Calculated properties

Cl1 Cs1 F1 (I4/mmm)
functional: r2SCAN meta-GGA
remark: doubtful
hole mass (harmonic mean over directions): 5.152 m_e

Mo1 Nb2 O8 (P1)
functional: DFT (PBEsol)
hole mass (harmonic mean over directions): 2.080 m_e
shear modulus (Hill average): 54.80 GPa
Young's modulus (Hill average): 146.0 GPa
Poisson's ratio (Hill average): 0.332
longitudinal speed of sound in a polycrystal: 7.014 km/s

Al4 As2 P1 Sb1 (I-4)
functional: r2SCAN meta-GGA
hole mass (harmonic mean over directions): 0.281 m_e
shear modulus (Hill average): 42.89 GPa
Young's modulus (Hill average): 107.7 GPa
elastic constant C11: 112.9 GPa
elastic constant C12: 53.61 GPa

As2 Bi1 H3 Sr3 Zn3 (R3)
functional: DFT (PBEsol)
hole mass (harmonic mean over directions): 0.316 m_e
shear modulus (Hill average): 35.65 GPa
Young's modulus (Hill average): 86.77 GPa
highest zone-centre vibration of the computed cell: 1234 cm⁻¹
energy of mixing from SrZnBiH and SrZnAsH in the P3m1 structure: 9.682 meV/atom
Poisson's ratio (Hill average): 0.217

KMgBiCl6 (P312)
functional: PBEsol+D3
hole mass (harmonic mean over directions): 3.283 m_e

strontium thiogallate (SrGa2S4) (I422)
functional: optB88-vdW
hole mass (harmonic mean over directions): 0.878 m_e
highest zone-centre vibration of the computed cell: 384.3 cm⁻¹

Ag3 Se4 Ta1 (P-43m)
functional: r2SCAN meta-GGA
hole mass (harmonic mean over directions): 0.666 m_e

Ag1 Cu1 Hg1 Si1 Te4 (I-4)
functional: HSE12
hole mass (harmonic mean over directions): 0.211 m_e
energy of mixing from Cu2HgSiTe4 and Ag2HgSiTe4 in the I-42m structure: 2.053 meV/atom